DFT results

LDA run on AlBCO in P3m1 finished: electron effective mass m* = 0.51 m_0
LDA run on PtSnZr2S8 in C2/m, ultrathin sheet, 1 ML finished: electron effective mass m* = 0.40 m_0
GGA-PBE run on SnGe2Si9 in Cm finished: electron effective mass m* = 0.28 m_0
GGA-PBE run on Na4SeSO8 in F222 finished: electron effective mass m* = 0.70 m_0
GGA-PBE run on SnZrSi2O8 in Immm finished: electron effective mass m* = 0.34 m_0
PBE+D3 run on Ga4TeSSe2 in P3m1 finished: electron effective mass m* = 0.12 m_0
GGA-PBEsol run on TaScO4 in Pc finished: electron effective mass m* = 1.22 m_0
GGA-PBEsol run on Ge3Sn2SiN8 in Pm finished: electron effective mass m* = 0.23 m_0
PBE+D3(BJ) run on GaInSSe in R3m, ultrathin sheet, 2L finished: electron effective mass m* = 0.16 m_0
revPBE+D3(BJ) run on InAl3Sb3As in R3m finished: electron effective mass m* = 0.15 m_0
LDA run on 2H-MoTe2 in P63/mmc finished: electron effective mass m* = 0.48 m_0
rev-vdW-DF2 run on Hf2SnS6 in C2/m, sheet, 1 layer finished: electron effective mass m* = 0.49 m_0